First-principles data

crystal, space group, method, remark, result
SrMg2As2, "P-3m1, no. 164", PBEsol, without LO-TO splitting, top zone-centre optical mode 266 cm^-1
GaAlN2, R3m, r2SCAN, -, orientationally averaged effective hole mass (harmonic average) 0.520 mₑ